Within DD-RSH-CAM, interstitial nitrogen in monoclinic gallium oxide (remark: a lower state may be missing; a further charge may be stable; this method missed its lab check) is found to have a highest stable charge state of 3 e.

Within harmonic transition-state theory on rev-vdW-DF2, the elementary step CH$_{3}$CHC(CH)CHCHCH* + * → CHCHCHCCH* + CH$_{3}$CH* on Si-terminated CoSi$_{2}$(111) (remark: this method missed its lab check on barriers) is found to have a lg(k$_{fwd}$/s⁻¹) at 200 °C of 3.5, a lg(k$_{fwd}$/s⁻¹) at 300 °C of 5.2, a lg(k$_{fwd}$/s⁻¹) at 400 °C of 6.4 and a log10 k$_{b}$ (s⁻¹ per site, unit coverages) at 300 °C of 4.8.

An I atom (bonded to 3 Mo of the surface) of reacted HI (split into I (on Mo) and H (on Mo)) on clean (110) surface of molybdenum (adsorption density 0.89 nm⁻²) was studied in RPBE ΔSCF on r2SCAN+rVV10 geometries (remark: its lab check passed, but had no case like this; other products may be lower), where its E$_{B}$(I 3d5/2) (E$_{F}$ = 0, calibrated to one experimental line) equals 620.22 eV.

Within r2SCAN ΔSCF on r2SCAN+rVV10 geometries, a surface Ti atom (bonded to 5 N, and to Si of the adsorbate; 0.1 Å below the adsorbate-free surface's top heavy atom) beside reacted SiHCl3 (split into Cl2HSi (on Ti) and Cl (on Ti)) on pristine TiN(100) (adsorption density 0.86 nm⁻²) (remark: its lab check passed, but had no case like this; other products may be lower) is found to have a titanium 2p3/2 core-electron binding energy shift (ΔCEBE) from the same level in the substrate of 0.03 eV, a Ti 2p3/2 core-level shift excluding final-state screening, relative to the same line of the substrate of -0.01 eV and a Ti 2p3/2 final-state shift vs. the substrate line of 0.04 eV.

A vacancy of Si in HfSiO4 [I41/amd] (net spin 1 μB at charge -1 and 2 μB at charge -2, in a metastable form at charge -2) was studied in DD-r2SCAN + one-dimensional multiphonon theory with HSE06 coupling (remark: one charge is never the lowest (negative U); the repulsion is overstated; such values missed their lab check badly, and real capture can be far faster), where its σ$_{n}$ (direct multiphonon, 300 K, q = -1) equals 2.8e-20 cm².

N vacancy close to the GaN(0001)/Al$_{2}$O$_{3}$ interface (in GaN, 1.5 Å from interface 1 (GaN (0001), Ga face, against Al$_{2}$O$_{3}$), 4 Ga neighbours) was studied in HSE06 (remark: one site in one model; one charge is only metastable; the defect moves or rebonds away from this site; includes a wider rearrangement of the stack; this method missed its lab check), where its +1/-1 CTL referenced to the VBM of amorphous Al$_{2}$O$_{3}$ equals 3.73 eV and its E$_{CBM}$(a-Al$_{2}$O$_{3}$) − ε(+1/-1) equals 1.70 eV.

Within rev-vdW-DF2, the band of the bend of OH bonded to two Hf and Mo (the lower in wavenumber of 2 such; one mode per cell) at the reacting site after the step Mo(CO)6 → Mo(CO)5* + CO on OH-covered monoclinic HfO$_{2}$($\bar{1}$11) (2.3 terminal OH nm⁻², 2.3 bridging OH nm⁻²) (1.3 nm² surface cell) (remark: not checked against measurements; the product may have lower forms) is found to have an infrared band strength per cell for out-of-plane polarisation of 1.7 km/mol.

Within r2SCAN, MoSi$_{2}$ (C11b), (112)[1$\bar{1}$0] symmetric tilt GB, Cl on Si site (substitutional at a Si site 2.8 Å from the GB plane, one solute per 0.82 nm²) (remark: not checked against measurements) is found to have an energy change on moving the solute from a substitutional site in bulk MoSi$_{2}$ to the segregation site of -0.77 eV.